With r2SCAN, we obtain for BaNb₈O₁₄ (barium niobium oxide) in Pbam an electron effective mass m* of 1.30 m0.
With r²SCAN+rVV10, we obtain for C₉H₁₀BrNO in Cc a ΔE_f of -0.11 eV/atom.